crystal & theory & remark & upper-limit estimate of log10(k$_{∞}$ / s⁻¹) at T = 200 °C & upper-limit estimate of log10(k$_{∞}$ / s⁻¹) at T = 300 °C & upper-limit estimate of log10(k$_{∞}$ / s⁻¹) at T = 400 °C \\
\hline
gas-phase reaction Ga(CH2Ph)Cl2 → GaCl2 + CH2Ph & a collision-limit estimate on r2SCAN-D4//PBE0-D3(BJ) & not checked against measurements & -6.5 & -1.9 & 1.3 \\
the gas-phase reaction TaCl4(O2CH) → TaCl4 + O2CH & a collision-limit estimate on ωB97M-V//PBE0-D3(BJ) & not checked against measurements & -24.4 & -16.7 & -11.3 \\
the gas-phase reaction YCp3(SMe2) → YCp3 + Me2S & a collision-limit estimate on ωB97M(2)//PBE0-D3(BJ) & not checked against measurements & 10.8 & 12.0 & 12.9 \\
gas-phase reaction VCl4 → VCl3 + Cl & a collision-limit estimate on CCSD(T)//PBE0-D3(BJ) & not checked against measurements; the program warned about an electronic state & -17.2 & -11.2 & -7.0 \\